Computed values

## AgCuHfIn (space group F$\bar{4}$3m, #216), (110) facet, 11.5 Å thick layer
optB88-vdW results
workfunction: 4.7 eV

## InGaAsSb (space group P4mm), (110) surface, 8.1 Å film
HSE06 results
workfunction: 4.1 eV

## IrMgP (space group Pnma, #62), (100) facet, 9.5 Å thick layer
r²SCAN+SOC results
workfunction: 4.5 eV

## CaBi, (10-10) film, about 13 Å thick, with Ba for the outermost Ca
HSE06 results
remark: doubtful
workfunction: 1.4 eV

## YRuO4 (space group P21/c), (001) surface, 7.2 Å film
optB88-vdW results
workfunction: 4.6 eV

## CoCu$_4$ (space group R$\bar{3}$m, #166), (0001) facet, 10.3 Å thick layer
PBEsol results
workfunction: 5.0 eV

## Ge$_2$HfSc$_2$ (space group P4/mbm, #127), (100) facet, 10.7 Å thick layer
HSEsol results
workfunction: 3.6 eV

## S$_3$SeTaW, Cl on the S site (ClS) (site 1 of 3) in a sheet, 1 out of 18
LDA results
remark: doubtful
workfunction: 5.7 eV

## Sn$_7$Y$_3$ (space group Cmmm, #65), (010) facet, 13.1 Å thick layer
LDA results
workfunction: 4.3 eV

## PtSn4-type IrSn$_4$, (010) facet, 17.2 Å thick layer
r2SCAN results
workfunction: 4.5 eV

## Ba$_2$MgSn$_6$ (space group P$\bar{3}$m1, #164), (11$\bar{2}$0) facet, 10.4 Å thick layer
PBEsol results
workfunction: 3.9 eV

## CuInLa (space group P$\bar{6}$2m, #189), (10$\bar{1}$0) facet, 19.3 Å thick layer
PBEsol results
workfunction: 2.9 eV